r2SCAN+rVV10 predicts that a single Re adatom on hydroxylated monoclinic HfO2(-111), with 2.3 terminal OH and 2.3 bridging OH per nm² (including any reaction with the surface) (remark: this method missed its lab check; may include a change of the surface itself; it reacts with the surface, and a lower structure may well be missing) has a binding energy relative to the free atom (positive = bound) of 2.01 eV. PBEsol on r2SCAN geometries predicts that Y on Cu's site in amorphous Cu50Ta50 (mean over sites) (remark: not checked against measurements; a learned potential made the glass; only 1 site gave a value; sites were chosen for an easy hop of the host's atom) has an Em (hop into adjacent Cu vacancy) of 0.42 eV.